Q: What does r2SCAN meta-GGA give for phosphorus on a selenium site at a coherent twin boundary (CTB) on (111) in cubic ZnSe (F-43m, no. 216) (ortho-twin, in the -1 charge state)?
A: The Bader charge of P (on the site nearest the fault plane) is -0.90 e, the distance from P to its nearest atom (on the site nearest the fault plane) is 2.285 Å, the Bader charge of P (far from the fault) is -0.90 e and the distance from P to its nearest atom (far from the fault) is 2.284 Å.

Task: estimate the PBE0-D3(BJ) result for the gas-phase reaction SiH2F2 → SiHF2 + H.
Answer: Si-H distance to the leaving ligand in the reactant 1.473 Å, total Wiberg-Mayer bond order to the leaving ligand 0.90, relaxed force constant of the bond that breaks 299 N/m, Bader charge on the leaving ligand in the reactant -0.67 e and electronic dissociation energy to unrelaxed fragments 400 kJ/mol

Task: estimate the r²SCAN+rVV10 result for w-GaN:Y with Y at 16.7% of cation sites ((0001) film, 0% biaxial strain, one Ga40Y8N48 SQS).
Answer: effective coordination number of Ga 4.0, mean bond length of Ga 1.959 Å, effective coordination number of Y 4.0, mean bond length of Y 2.214 Å, effective coordination number of N 3.8 and mean bond length of N 1.978 Å

Q: What does r2SCAN meta-GGA give for a (201) twin boundary in C54-structured TiSi2 (cell setting with a < b < c)?
A: The radius of the largest interstitial hole, to the nearest nucleus is 2.06 Å.

Task: estimate the r2SCAN meta-GGA result for a Ga atom (bonded to 5 O at 1.86 to 2.00 Å) in a-InGaO (In:Ga = 1:1) (non-defective cell, melt-quench realization 2) (remark: such values missed their lab check; a learned potential made the glass).
Answer: quadrupole coupling C_Q of ⁷¹Ga 19.3 MHz and field-gradient asymmetry η 0.33

Q: What does r2SCAN meta-GGA give for an O atom (bonded to 1 Ga and 3 Zn; 3.07 Å from the defect) at an O vacancy (charge 0; the missing O was bonded to 1 Ga and 2 Zn; nearest metals Ga at 1.5 Å, Zn at 1.6 Å, Zn at 2.6 Å, Ga at 2.9 Å and Zn at 3.7 Å) in a-InGaZnO (In:Ga:Zn = 1:3:6) (remark: not checked against measurements; a learned potential made the glass; includes a lasting rearrangement of the glass; with the core hole its sign may differ)?
A: The initial-state O 1s binding-energy shift (relative to its element's mean in the defect-free film) is 0.22 eV and the initial-state O 1s binding-energy shift (relative to the same atom without the defect) is -0.07 eV.

Q: What does ωB97X-D3(BJ) give for the gas-phase proton-transfer reaction SiHCl3 + (CH3)3CNH2 → SiCl3NHC(CH3)3 + H2?
A: The reaction entropy at 298 K and 1 bar is -51.0 J/(mol K) and the zero-point contribution to the reaction enthalpy is -20.8 kJ/mol.

Q: What does RPBE on rescaled r²SCAN geometries give for a freestanding (110) thin film (t = 1.78 nm) of cubic Mo (Im-3m, no. 229) (8 layers of atoms, upper face decorated with ordered fluorine adatoms (7.1 nm⁻²), J ∥ [001], T = 300 K) (remark: not checked against measurements)?
A: The ballistic conductance per width is 24.3 G₀/nm, the ballistic conductance per cross-sectional area is 1.05 ×10¹⁵ S/m², the ratio to the bulk's ballistic conductance per area is 0.840, the ratio to the bulk's conductivity (at the same constant relaxation time) is 0.665 and the ratio to the clean film's ballistic conductance (along the same crystal direction) is 0.778.

Task: estimate the PBE0-D3(BJ)/SMD//B3LYP-D4 with 12 explicit outer waters result for the aqueous half-reaction [Cr(OH)3(H2O)3] + H⁺ + e⁻ ⇌ [Cr(OH)2(H2O)2] + 2 H2O (remark: the method's mean absolute error on like measurements is 0.19 V).
Answer: standard reduction potential vs SHE -0.42 V

Q: What does optB88-vdW on rev-vdW-DF2 geometries give for an ordered monolayer of the phosphonic acid C4H11O3P (R-PO(OH)2 → RPO3* + H2, R = butyl) on pristine (100) face of TiN (surface density 3.2 molecules per nm², 2 in each cell) (remark: not checked against measurements; noisy by about 0.05 eV)?
A: The work function of the uncoated surface is 3.19 eV.

Q: What does TASK give for interstitial hydrogen near the GeO2/Ge(001) heterointerface (interface 1, 4.2 Å deep in Ge, 2 bonded Ge neighbours when charged +1, 1 when charged -1) (remark: one site in one model; shallow levels aren't counted; its rebonding leaves an atom further out short of a bond)?
A: The stable charge with the Fermi level at the VBM of Ge is 1 e and the stable charge with the Fermi level at the CBM of Ge is -1 e.

Q: What does r2SCAN meta-GGA give for a nearest-neighbor Si_Al–N_i pair in w-AlN (most favourable atomic arrangement for each defect charge) (remark: the pair may not be bound; not checked against measurements)?
A: The lowest principal value of the elastic dipole (positive if it expands the crystal) (charge +2, Fermi level at the valence band top) is 2.3 eV, the middle principal value of the elastic dipole (positive if it expands the crystal) (charge +2, Fermi level at the valence band top) is 11.5 eV and the highest principal value of the elastic dipole (positive if it expands the crystal) (charge +2, Fermi level at the valence band top) is 21.9 eV.

Q: What does PBEsol on HSE06 geometries give for the point defect Au_Zn in zincite (ZnO) (charge +2, spin 1/2, about Cs symmetry, nucleus: Zn with 4 O at 1.94 to 2.01 Å, 2.01 Å from the atom with the most spin, mean of 2 alike) (remark: the isotropic part lacks core polarization)?
A: The isotropic ⁶⁷Zn hyperfine coupling a is -10.3 MHz and the axial ⁶⁷Zn hyperfine coupling b (A∥ = a + 2b) is -2.26 MHz.

Q: What does HSE06 on r²SCAN geometries give for an H atom (of a hydroxyl; nearest O at 0.971 and 2.50 Å; its O has Zn at 2.00 Å (which has 4 O), In at 2.33 Å (5 O), In at 2.48 Å (4 O)) at interstitial H (charge -1; as a hydroxyl; nearest metals Zn at 2.5 Å, In at 2.8 Å, Ga at 2.9 Å, In at 2.9 Å and Ga at 3.5 Å) in InGaZnO4 in a low-density amorphous state at 4.75 g/cm³ (remark: such values missed their lab check, which had only other elements; a learned potential made the glass; it may ionize in a larger cell; metals trap two of the electrons, and in HSE06 such forms are almost never as stable as charge +1; includes a lasting rearrangement of the glass)?
A: The quadrupole coupling C_Q of ²H is 0.293 MHz and the field-gradient asymmetry η is 0.03.

Q: What does r2SCAN meta-GGA give for the Σ73 (661)[1-10] symmetric tilt grain boundary in fcc Al (remark: not checked against measurements)?
A: The work of separation is 1.74 J/m².

Task: estimate the transition-state theory with Eckart tunneling on PW6B95-D3(BJ)//ωB97X-D3(BJ) result for the gas-phase protolysis Ni(CH2CHCH2)Cp + N2H4 → Ni(CH2CHCH2)(NH2NH) + CpH (remark: the same calculation in ωB97M-V missed its lab check on rates).
Answer: log10 of the rate constant in cm³ molecule⁻¹ s⁻¹ (100 °C, high-pressure limit) -30.3, log10 of the rate constant in cm³ molecule⁻¹ s⁻¹ (200 °C, high-pressure limit) -26.9, log10 of the rate constant in cm³ molecule⁻¹ s⁻¹ (300 °C, high-pressure limit) -24.7 and log10 of the rate constant in cm³ molecule⁻¹ s⁻¹ (400 °C, high-pressure limit) -23.1